Calculated properties

Crystal, Space group, Functional, PBE0 band gap [eV]
Cs2BaTiSe5, P21, PBE0, 1.96